When neutral La_i in La2Te5 (space group Cmcm) (28-atom cell, La-rich) is calculated with rVV10 (remark: doubtful: the cell, or its vacuum, may be too small for this result), the formation energy E_f is 1.83 eV.